1. AlB2N3 (Pm), neutral Al vacancy (site 1 of 2), 48-atom cell: r2SCANh calculated E_gap (HOMO-LUMO) 1.913 eV, total spin moment m_s of the cell 3 μB, max. atomic spin moment m_s 0.611 μB
2. Ge7S3SeTe3 (P1), Cu substituting for Ge (next to 1 S and 2 Se), 1 in 14: HSE06 calculated E_gap (HOMO-LUMO) 0.000 eV